Q: What does B3LYP-D4/C-PCM with no outer waters give for Ce(NCS)(H<sub>2</sub>O)<sub>7</sub>²⁺ (aq) (dodecahedral, doublet, ligand bound by 1 N; ligand, in any protonation state: thiocyanate)?
A: The Ce–N(ligand) bond length is 2.502 Å, the r<sub>min</sub>(Ce–O<sub>water</sub>) is 2.555 Å and the longest Ce–OH2 bond length is 2.594 Å.